Simulation summary

- InGaZnO$_{4}$ in the amorphous phase, In atom (neighbours O at 2.05, 2.08, 2.12, 2.13 and 2.45 Å; nearest metal Ga at 3.03 Å; 4.11 Å from the defect) at an O vacancy (charge +1; the missing O was bonded to 1 In and 3 Zn; nearest metals Zn at 2.0 Å, In at 2.1 Å, Zn at 2.2 Å, Zn at 2.5 Å and Zn at 3.4 Å): LAK on r²SCAN geometries (remark: a learned potential made the glass; it may ionize in a larger cell; this form is never the stable one in HSE06) local s spin magnetization inside the PAW sphere 0.004 electrons, atomic p spin population (PAW sphere) 0.001 electrons, local d spin magnetization in the PAW sphere 0.000 electrons
- Ga$_{2}$O$_{3}$ in the amorphous phase, Ga atom (neighbours O at 1.93, 1.98, 2.02 and 2.03 Å; nearest metal Ga at 2.72 Å; 1.66 Å from the defect) with the most spin in its sphere at an O vacancy (charge +1; the missing O was bonded to 3 Ga; nearest metals Ga at 1.7 Å, Ga at 1.7 Å, Ga at 2.5 Å, Ga at 3.1 Å and Ga at 3.1 Å): LAK on r²SCAN geometries (remark: a learned potential made the glass; this form is never the stable one in HSE06) local s spin magnetization inside the PAW sphere 0.107 electrons, atomic p spin population (PAW sphere) 0.079 electrons, local d spin magnetization in the PAW sphere 0.011 electrons
- amorphous phase of In-Ga-Zn-O with 1:1:2 cation stoichiometry, O atom (neighbours Zn at 1.94 Å (which has 4 O), In at 2.16 Å (6 O), In at 2.21 Å (4 O), In at 2.22 Å (5 O); 2.89 Å from the defect) at an O vacancy holding two H (charge +1; as H2; the missing O was bonded to 2 In and 2 Zn; nearest metals In at 2.1 Å, Zn at 2.3 Å, In at 2.6 Å, Zn at 3.0 Å and Ga at 3.4 Å): r²SCAN (remark: a learned potential made the glass; it may ionize in a larger cell; this form is never the stable one in HSE06) local s spin magnetization inside the PAW sphere 0.010 electrons, atomic p spin population (PAW sphere) 0.043 electrons
- amorphous gallium zinc oxide with an atomic Ga:Zn ratio of 1:1, O atom (neighbours Ga at 1.92 Å (which has 3 O), Zn at 1.97 Å (4 O), Zn at 2.04 Å (4 O), Zn at 2.08 Å (4 O); 3.25 Å from the defect) at an O vacancy holding one H (charge 0; as H on metal; the missing O was bonded to 2 Ga and 2 Zn; nearest metals Ga at 1.8 Å, Ga at 1.8 Å, Zn at 2.3 Å, Zn at 2.3 Å and Zn at 3.5 Å): r²SCAN (remark: a learned potential made the glass; this form is never the stable one in HSE06) local s spin magnetization inside the PAW sphere 0.011 electrons, atomic p spin population (PAW sphere) 0.068 electrons